Computed values

Q: What does r2SCAN+U give for NiTaO3 (space group P-1) (remark: without scattering by spins)?
A: The lattice thermal conductivity along a at 300 K by the Boltzmann equation in r2SCAN+U is 9.28 W/(m K), the lattice thermal conductivity along b at 300 K by the Boltzmann equation in r2SCAN+U is 8.79 W/(m K), the lattice thermal conductivity along c at 300 K by the Boltzmann equation in r2SCAN+U is 8.90 W/(m K), the lattice thermal conductivity in its best direction at 300 K by the Boltzmann equation in r2SCAN+U is 9.89 W/(m K) and the mean lattice thermal conductivity with one isotope of each element at 300 K by the Boltzmann equation in r2SCAN+U is 9.02 W/(m K).

Task: estimate the DFT-r2SCAN result for Ca3Ga4O9 (space group Cmm2).
Answer: density 4.24 g/cm³, energy above competing phases -5 meV/atom and cohesive energy 5.27 eV/atom